Computed values

Compound  Space group  System  Method  Work function [eV]
Y4InSnC2(11-20)  No. 187  7.1 Å film  DFT-HSE06  2.2
ordered W0.5Mo0.5  -  (111) surface slab, about 7 Å thick, with Ta for the outermost W  optB86b-vdW  4.0
layered perovskite Sr2VO4(100)  -  9.4 Å film  DFT-HSE06  2.8
Y3PdAl5(10-10)  No. 189  12.1 Å film  r2SCAN+SOC  3.4